Computed values

Within GLLB-SC, GeSi5 in #156 is found to have a calculated band gap of 0.97 eV. Sb substituting for Ge in GeSi2O6 in C2 (1 in 4) was studied in DFT (LDA) (remark: doubtful), where its substitution energy equals 2.80 eV. The Ge_Sn defect in cassiterite (tin(IV) oxide) (1 of 8 replaced) was studied in DFT-r2SCAN, where its lattice constant a equals 4.727 Å, its lattice constant c equals 3.166 Å, its mean distance from the doped site to its 6 nearest neighbours equals 1.938 Å and its change in volume per atom equals -2.914 %. The neutral Va_N defect in ScCu2N2I in #187 (24-atom supercell, referenced to the pure elements) was studied in LAK (remark: doubtful: it includes the strain energy of another functional's geometry), where its formation energy equals -0.93 eV. The (001) surface of CuS in Cmcm (13.2 Å film) was studied in MACE-MPA-0 (machine-learned potential), where its surface energy equals 0.63 J/m². Within PBE+D3(BJ), the Sb_S defect (site 1 of 2) in 3R-tungsten(IV) sulfide (doped with 12.5% antimony) is found to have a lattice constant a of 3.191 Å, a mean distance from the doped site to its 3 nearest neighbours of 2.749 Å and a change in volume per atom of 2.658 %. Within DFT-PBE, the Mo_Ta defect in anti-CdI2-type ditantalum carbide (1 of 18 replaced) is found to have a density of states within about 0.4 eV of the Fermi level of 0.295 states/eV per atom. A sheet of NbSSe in P63mc (3 layers) was studied in PBE+D3(BJ), where its cleavage energy equals 0.57 J/m². PdPt5Ga2 in #139 was studied in DFT-PBE, where its volume equals 15.3 Å³ per atom. Within DFT-r2SCAN, TaNb3N4 in Imm2 is found to have a density of states within about 0.2 eV of the Fermi level of 0.171 states/eV per atom. Within r²SCAN+D3(BJ), the Cu_Mg defect in CdMg2O3 in #119 (doped with 25% copper) is found to have a calculated widest gap near the Fermi level of 0.701 eV and a calculated gap between filled and empty levels of 0.701 eV. The (10-10) surface of TiSi in P63/mmc (11.8 Å film) was studied in DFT-PBEsol, where its mean distance to the nearest neighbour equals 2.512 Å, its distance between the film's outermost nuclei equals 10.04 Å and its shortest distance between two atoms equals 2.479 Å. Bi2FeRuO6 in #146 was studied in SevenNet-0 (machine-learned potential), where its shear modulus (Hill average) equals 27.11 GPa, its Young's modulus (Hill average) equals 73.47 GPa, its highest zone-centre vibration of the computed cell equals 507.4 cm⁻¹, its Poisson's ratio (Hill average) equals 0.355, its longitudinal speed of sound in a polycrystal equals 3.775 km/s and its transverse speed of sound in a polycrystal equals 1.790 km/s. Within PET-MAD-S 1.6 (machine-learned potential), Ba2HF3 in #160 (remark: without LO-TO splitting) is found to have a highest zone-center phonon frequency of 815 cm⁻¹. Within PBE+D3(BJ), a (010) slab of MgZn3O4 in #38 (11.7 Å thin film) (remark: doubtful: it includes the strain energy of another functional's geometry) is found to have a surface energy of 3.16 J/m². Within DFT-PBE, Cs4Te5Se in #8 is found to have a density of 4.390 g/cm³, a mean distance to the nearest neighbour of 3.150 Å, a lattice constant a of 12.65 Å, a lattice constant b of 8.546 Å, a lattice constant c of 8.741 Å and a β of the conventional cell of 91.50 °. Experimentally, Mg0.5Zn0.5O (alloy) has a band gap of 4.5 eV (film, metastable solid solution). Within HSE06@PBE, the neutral Va_O defect in MgZnO2 in #166 (28-atom host supercell) is found to have a calculated widest gap near the Fermi level of 3.367 eV and a calculated gap between filled and empty levels of 3.367 eV. Y4Hf2TiSnO14 in C2/m was studied in TPSS, where its calculated band gap equals 3.13 eV. Cs8Mg4Sb3AsI4 in #1 was studied in DFT (LDA), where its mean electron effective mass equals 0.20 electron masses. When GeTe (R3m) is measured, the electron affinity is 4.2 eV (2e+20 carriers per cm³, from Al-Al2O3-GeTe junction, tunnelling). A (100) slab of cubic germanium(II) telluride in #225 (6.0 Å thin film) was studied in DFT (LDA), where its electron affinity equals 3.67 eV. BeCdHg2Zn4Se4Te4 in Fmm2 was studied in DFT-PBEsol, where its mean electron effective mass equals 0.06 electron masses. Within revPBE, a (10-10) slab of CoZn in #191 (11.3 Å thin film) is found to have a net magnetic moment of 0.68 μB per atom. Within DFT-PBEsol, a (11-20) slab of Ru2PtNi in #156 (5.4 Å thin film) is found to have a density of states within about 0.2 eV of the Fermi level of 1.581 states/eV per atom. Within DFT-PBEsol, the (10-10) surface of C14 Mg2Y in P63/mmc (15.6 Å film) is found to have a work function of 3.39 eV. Rb2Pd3Se4 in #70 was studied in PET-OMat-S (machine-learned potential), where its volume equals 28.7 Å³ per atom. Al2ClF5 in #139 was studied in DFT-PBEsol, where its mean electron effective mass equals 0.48 electron masses. Within PET-MAD-S 1.6 (machine-learned potential), Ga6AsP4N in #1 is found to have a shear modulus (Hill average) of 54.03 GPa, a Young's modulus (Hill average) of 134.3 GPa, a highest zone-centre vibration of the computed cell of 495.3 cm⁻¹ and an energy of mixing from Ga3P2N and Ga3AsP2 in the Cc structure of 35.42 meV/atom. Mg7ZnO8 in #12 was studied in PBE0@PBE, where its calculated widest gap near the Fermi level equals 6.210 eV and its calculated gap between filled and empty levels equals 6.210 eV. In2NbVO6 in #148 was studied in PET-OMat-S (machine-learned potential) (remark: doubtful: it relaxed to a cell whose proportions differ from the given one's by over 8%), where its shear modulus (Hill average) equals 50.95 GPa, its Young's modulus (Hill average) equals 132.9 GPa, its highest zone-centre vibration of the computed cell equals 543.6 cm⁻¹ and its energy of mixing from InVO3 and InNbO3 in the R3c structure equals 106.2 meV/atom. Within AM05, SrAl4 in #139 is found to have a density of states within about 0.4 eV of the Fermi level of 0.295 states/eV per atom. As measured, bulk Ag (Fm-3m) has a band gap of 0 eV (a metal, no gap). Within DFT-r2SCAN, a (001) slab of metallic silver (12.4 Å thin film) is found to have a calculated band gap of 0.00 eV. As measured, Te (rhombic (as listed), metallic) has a density of 6.25 g/cm³. Within PBE+D3(BJ), Te in C2 is found to have a lattice constant a of 7.469 Å, a lattice constant b of 4.318 Å, a lattice constant c of 5.971 Å, a density of 6.602 g/cm³, a mean distance to the nearest neighbour of 2.913 Å and a mean distance from Te to its 2 nearest neighbours of 2.914 Å.